Simulation summary

Calculations on CH₃CCHC(CH₂)O(ads) on the mixed Ni–Si termination of NiSi(010) (unit cell edges b < a < c) with rev-vdW-DF2 (remark: this method missed its lab check) yield a formation energy relative to CH₄(g), H₂O(g) and H₂(g) of 3.49 eV.

With r2SCAN ΔSCF on r2SCAN+rVV10 geometries, we obtain for an N atom (in a molecule with no bond to the surface; bonded to 2 C and Mo; accepting an H bond from O; one of 2 alike) of intact adsorbed Mo(NtBu)2(NMe2)2 on silanol-terminated SiO₂ (α-cristobalite, (101) face) with 4.9 single ≡Si–OH sites per nm² (coverage 0.61 per nm²) (remark: its lab check passed, but had no case like this) a N 1s BE (vs. E_vac of the adsorbate-free surface, one-point calibration to experiment) of 403.92 eV.